r²SCAN+rVV10 gives ScMnS2 [P4/mmm] a theoretical band gap of 0.00 eV.